When Li2Se3Si (#44) is calculated with DFT (r2SCAN), the lowest Γ-point phonon frequency excluding acoustic modes (imaginary reported as negative) is 56.60 cm^-1.

When Hf3MgN (#221) is calculated with PET-OMAD-S (machine-learned potential) (remark: without LO-TO splitting), the maximum zone-center phonon frequency (no LO-TO splitting) is 560 cm^-1.

We ran DFT (r2SCAN) on Ga2HfMgO6 (#146) (remark: without LO-TO splitting) and found that its maximum zone-center phonon frequency (no LO-TO splitting) is 691 cm^-1.

When N2SiZn (#160) (at 3 GPa) is calculated with LMBJ, the calculated minimum direct energy gap is 1.427 eV.

When InMgPt (#216) is calculated with hybrid DFT (HSE06), the D(E) averaged from about 0.4 eV below to about 0.4 eV above EF is 0.374 states/eV per atom.

We ran DFT (r2SCAN) on GdKPo2 (#194) and found that its average electron effective mass is 0.48 m_0.

We ran DFT (r2SCAN) on AgCuGeTe4Zn (#82) (+1.5% biaxial strain in the (001) plane) and found that its D(E) averaged from about 0.2 eV below to about 0.2 eV above EF is 0.075 states/eV per atom, its elastic strain energy is 2.208 meV per atom and its half-trace of the in-plane stress tensor (compression negative) is 0.801 GPa.

When Al2N2NbTi3 (#156) is calculated with DFT (LDA), the D(E) averaged from about 0.2 eV below to about 0.2 eV above EF is 0.469 states/eV per atom.

When Mn4ScTi (#216) is calculated with DFT-PBEsol, the lowest Γ-point phonon frequency excluding acoustic modes (imaginary reported as negative) is 171.6 cm^-1.

When RhRuVZn (#216) is calculated with hybrid DFT (HSE06), the average volume per atom is 13 A^3/atom.

When Ga2SSe2 (#44) (-1% biaxial strain in the (001) plane) is calculated with PET-OMat-S (machine-learned potential), the elastic strain energy is 1.100 meV per atom and the half-trace of the in-plane stress tensor (compression negative) is -0.705 GPa.

We ran SCAN on BeCd2STe2 (#186) (remark: doubtful: it includes the strain energy of another functional's geometry) and found that its ΔEf is -0.5 eV per atom.